{"formula": "amorphous 49.6HfO2–22.6Al2O3–18Y2O3–9.8Ta2O5 (mol%)", "xc": "r²SCAN+rVV10", "remark": "a learned potential made the glass", "density [g/cm³]": 6.76}
{"formula": "amorphous 52HfO2–32SiO2–16SrO (mol%)", "xc": "r²SCAN+rVV10", "remark": "a learned potential made the glass", "density [g/cm³]": 6.149, "Young's modulus [GPa]": 90.581, "mean coordination of the cations": 5.502, "mean bond length [Å]": 2.084, "formation energy [eV/atom]": -3.434}
{"formula": "amorphous Al69Si23La8 oxide", "xc": "r²SCAN+rVV10", "remark": "a learned potential made the glass", "density [g/cm³]": 3.242, "Young's modulus [GPa]": 110.960, "mean coordination of the cations": 4.556, "mean bond length [Å]": 1.853, "formation energy [eV/atom]": -3.184}
{"formula": "amorphous 27.6La2O3–50.7SiO2–14.2Al2O3–7.5Ta2O5 (mol%)", "xc": "a learned potential", "density [g/cm³]": 4.697, "number density [atoms/nm³]": 69.679, "mean coordination of the cations": 5.475}
{"formula": "amorphous Sb23P5S72", "xc": "r²SCAN+rVV10", "remark": "a learned potential made the glass", "density [g/cm³]": 3.235, "Young's modulus [GPa]": 16.278, "mean bond length [Å]": 2.359, "formation energy [eV/atom]": -0.125}
{"formula": "amorphous Sb46As21Se33", "xc": "r²SCAN+rVV10", "remark": "a learned potential made the glass", "density [g/cm³]": 5.52}
{"formula": "amorphous 87SiO2–10.2Y2O3–2.8La2O3 (mol%)", "xc": "a learned potential", "density [g/cm³]": 2.926, "number density [atoms/nm³]": 68.001, "mean coordination of the cations": 4.522}
{"formula": "amorphous 60.8SiO2–36.1SrO–3.1Al2O3 (mol%)", "xc": "a learned potential", "density [g/cm³]": 3.175, "number density [atoms/nm³]": 66.991, "mean coordination of the cations": 5.016}
{"formula": "amorphous 78ZnO–22SnO2 (mol%)", "xc": "r²SCAN+rVV10", "remark": "a learned potential made the glass", "density [g/cm³]": 6.00}
{"formula": "amorphous 88.3SiO2–6.4Al2O3–5.3TiO2 (mol%)", "xc": "a learned potential", "density [g/cm³]": 2.241, "number density [atoms/nm³]": 66.135, "mean coordination of the cations": 4.021}
{"formula": "amorphous 55.5TiO2–39.8HfO2–4.7Nb2O5 (mol%)", "xc": "r²SCAN+rVV10", "remark": "a learned potential made the glass", "density [g/cm³]": 6.188, "Young's modulus [GPa]": 134.876, "mean coordination of the cations": 5.960, "mean bond length [Å]": 2.013, "formation energy [eV/atom]": -3.414}
{"formula": "amorphous Sb25Ge17Si10S48", "xc": "a learned potential", "density [g/cm³]": 3.605, "number density [atoms/nm³]": 35.596, "mean coordination": 2.831}